| Formula | Space group | System | Theory | Result |
|---|---|---|---|---|
| YZr2Co4Zn | R-3m | - | DFT (r2SCAN) | electronic density of states near the Fermi level (within about 0.2 eV) 0.609 states/eV per atom; degree of spin polarisation around EF -2.87 %; highest spin moment of any atom 1.220 μB |
| Ru7Co | Fm-3m, #225 | -0.8% equibiaxial strain in (001) | hybrid DFT (HSE06) | computed band gap Eg 0.0 eV |
| ordered Hf0.5Zr0.5SeTe | P-3m1, #164 | - | r2SCAN+rVV10 | a-axis length 3.878 Å; unit-cell parameter c 26.05 Å; ρ 6.682 g/cc; mean nearest-neighbour (NN) spacing 2.751 Å |
| MgCdAgInS4 | Cm | - | TPSS | onset of the high-absorption region (α ≥ 10/μm) 2.961 eV; reflectance at 589 nm 19.55 %; refractive index at a wavelength of 589 nm 2.561; extinction coefficient κ (λ = 589 nm) 0.229; refractive index at a wavelength of 193 nm 2.284; extinction coefficient κ (λ = 193 nm) 1.373 |
| ScB4As5 | I-4, #82 | - | hybrid DFT (HSE06) | volume 16 Å^3/atom |
| Ga2AlAs3 | Cmc21, #36 | Cmc21-ordered, unlike-pair fraction 44% | MACE-MPA-0 (machine-learned potential) | volume 24 Å^3/atom |
| Mo3Rh | Pm-3n, #223 | -0.75% equibiaxial strain in (110) | MACE-MPA-0 (machine-learned potential) | volume 15 Å^3/atom |
| CrAl2 | Pnma | no spin | DFT (PBEsol) | volume 14 Å^3/atom |